r²SCAN predicts that Co3NbZn2 [P4/mmm, #123] has a net moment of 0.7 μB/atom.
GGA-PBEsol gives Co4MnSn2Ti [P4/nmm, #129] a net moment of 0.9 μB/atom.
DFT-LDA gives MoReS3Se [P3m1, #156] a net moment of 0.0 μB/atom.
HSE12s predicts that hematite (Fe2O3) has a net moment of 2.0 μB/atom. Experimentally, Fe2O3 (R-3c) has a saturation moment per atom of 0.002 μB (α (hematite), in a saturating field, along perpendicular to [111], weak ferromagnetic moment of canted antiferromagnet).
LAK predicts that Co2RhW [I4/mmm, #139] (at 5 GPa) has a net moment of 0.0 μB/atom.
HSEsol predicts that FeMnNi5Pt [Amm2, #38] (on the lattice of MnFeCoNi5) has a net moment of 1.4 μB/atom.
HSE03 predicts that Mo2Re2S3Te5 [P3m1] (at 1 GPa) has a net moment of 0.1 μB/atom.
r²SCAN gives AgCo3TaTi [R3m, #160] a net moment of 1.0 μB/atom.
HSE gives AlF6NiTl [P312, #149] (+2.4% biaxial strain in the (0001) plane) a net moment of 0.2 μB/atom.
r²SCAN gives N2RuVZr [R3m, #160] (on the lattice of RuZrNbN2) a net moment of 0.4 μB/atom.
GGA-PBEsol gives Co2GeLa2P2Si [P2_1/m, #11] (spins alternating (010) planes) a net moment of 0.0 μB/atom.
HSE gives NiMn2S4 [C2/m] (remark: not the ground state) a net moment of 1.0 μB/atom.